formula; symmetry; case; method; remark; result
ordered Sn0.2Ge0.2Si0.6; R3m; +1% biaxial strain in the (0001) plane; PBEsol; -; "density of states within about 0.2 eV of the Fermi energy 0.066 states/eV per atom; E(ε) − E(0) 2.094 meV atom⁻¹; mean in-plane stress (negative in compression) 1.550 GPa"
CeTi; R-3m; on the lattice of CeHf; PBE; -; "density of states within about 0.2 eV of the Fermi energy 2.889 states/eV per atom; average vF 2.012 10⁵ m/s"
ZnSiN2; P-6m2; on the lattice of ZnGeN2; r2SCAN+rVV10; -; "density of states within about 0.2 eV of the Fermi energy 0.312 states/eV per atom; average vF 4.218 10⁵ m/s"
Ge2PdNiSi4; Pm; -; PBEsol; -; density of states within about 0.2 eV of the Fermi energy 0.291 states/eV per atom
NiCu5; C2/m; -1% biaxial strain in the (001) plane; LDA; -; "density of states within about 0.2 eV of the Fermi energy 0.391 states/eV per atom; E(ε) − E(0) 2.811 meV atom⁻¹; mean in-plane stress (negative in compression) -3.974 GPa"
InRh; Pm-3m; on the lattice of MgRh; PBEsol; -; "density of states within about 0.2 eV of the Fermi energy 0.501 states/eV per atom; average vF 4.155 10⁵ m/s"
SnSi3C2Ge2; Amm2; -; PBEsol; -; density of states within about 0.2 eV of the Fermi energy 0.217 states/eV per atom
Sn2SbIn; Fm-3m; -; PBE; doubtful; "density of states within about 0.2 eV of the Fermi energy 0.680 states/eV per atom; average vF 8.840 10⁵ m/s"
Fe4ZnB4Si; Cmmm; no spin; PW91; -; density of states within about 0.2 eV of the Fermi energy 0.610 states/eV per atom
SnPtTe4; P2/m; +2% uniaxial strain along [010]; PBE+D3(BJ); -; "density of states within about 0.2 eV of the Fermi energy 0.367 states/eV per atom; E(ε) − E(0) 2.618 meV atom⁻¹; stress along the uniaxial loading direction (positive for tension) 1.528 GPa"
Pb2TiNbO6; P4/mmm; at 10 GPa; PBE; -; density of states within about 0.2 eV of the Fermi energy 0.251 states/eV per atom
AgCu2Sn; F-43m; at 8 GPa; r2SCAN+rVV10; -; "density of states within about 0.2 eV of the Fermi energy 0.194 states/eV per atom; average vF 13.65 10⁵ m/s"